Calculated properties

Within LDA, (Gd + F)-doped rutile TiO$_2$ (8-f.u. cell, 1 Ti replaced with Gd, 1 O replaced with F) (most stable configuration found, cell and ions fully relaxed, P1 symmetry, ideal rutile axes (a ≤ b)) (remark: the same calculation in r2SCAN+rVV10 missed its lab check; the cell is polar, so this may be a frozen ferroelectric's response; undoped rutile TiO2 comes out much too soft) is found to have a soft-mode wavenumber along c of 131 cm⁻¹, a relative weight of the soft mode in the phonon part of the permittivity (E ∥ b) of 0.18 and a fractional soft-mode contribution to ε$_{ion}$ along c of 0.12.